Computed values

When Zr3S5Te [P3m1] (+3% uniaxial strain along [11-20], other dimensions held) is calculated with r2SCAN+D3(BJ), the mean NN distance is 2.597 Å, the shortest Te–X distance (X in the first shell) is 2.891 Å and the maximum first-shell bond length around tellurium is 2.919 Å.
We ran r2SCAN on rutile titania (+3.6% shear, axes [110] and [001]) (remark: doubtful: two programs disagree under PBEsol) and found that its wavenumber of the lowest-lying optical phonon at the Brillouin zone centre (negative if imaginary) is -58.69 1/cm.
We ran r2SCAN+D3(BJ) on WSCl4 [P-1] (at 1.5 GPa) (remark: without LO-TO splitting) and found that its highest-frequency Γ mode without LO–TO splitting is 574 1/cm.
As measured, MnPt3 (Pm-3m) has a = 3.9 Å (cP4). We ran r2SCAN on L12 MnPt₃ and found that its unit-cell parameter a is 3.909 Å, its density ρ is 17.79 g cm⁻³, its mean NN distance is 2.764 Å, its shortest Pt–X distance (X in the first shell) is 2.764 Å and its maximum first-shell bond length around platinum is 2.764 Å.
We ran PBEsol on CsKPdSi₂ [P-6m2] and found that its incompressibility is 20 GPa.
We ran r2SCAN on Zn₂Hg₂SSeTe₂ [Fmm2] and found that its average distance between Zn and its 4 nearest neighbours is 2.544 Å.
We ran MACE-MPA-0 (machine-learned potential) on TaWCN [Pmn2₁] (remark: doubtful: it relaxed to a cell whose proportions differ from the given one's by over 8%) and found that its heat of formation is -0.4 eV atom⁻¹.
When SrAl2Po4 [I422] is calculated with AK13, the average electron effective mass is 0.33 m₀.
When PbSnTe₂ [Pmmn] is calculated with HSE06, the calculated lowest direct band-gap energy E_dir is 0.656 eV.
We ran HSE06 on L12-ordered Cu₃Ag and found that its cell volume per atom is 13 Å3/atom.
We ran PBEsol on Rb₂Ag₂SeTe [P-6m2] and found that its G_Hill is 15.58 GPa, its VRH-averaged elastic modulus E is 39.63 GPa, its single-crystal elastic constant C11 is 74.38 GPa, its single-crystal elastic constant C12 is 37.98 GPa, its single-crystal elastic constant C13 is 11.82 GPa and its single-crystal elastic constant C33 is 29.48 GPa.
When AgLiMgO₂ [C2/m] is calculated with vdW-DF-cx (remark: doubtful: it includes the strain energy of another functional's geometry), the heat of formation is -1.6 eV atom⁻¹.